Calculated properties

Within SevenNet-0+D3(BJ) (machine-learned potential), Cu2 Ga1 In1 O4 [P-3m1] is found to have a minimum optical phonon frequency ω_min at the Γ point (imaginary modes negative) of 29.65 1/cm.